Calculated properties

The (0001) facet of rhombohedral Ag$_3$MnSc$_3$S$_8$ in R$\bar{3}$m, #166 (top layer half a layer of Ag, then 4 S, from the bulk band edges) was studied in DFT-HSE06, where its ionization potential equals 4.84 eV.
The (11-20) surface of CaIn2SnO6 in R3 (ending in O over O, O and CaIn2Sn, from the bulk band edges) was studied in DFT-HSE06, where its ionization potential equals 7.71 eV.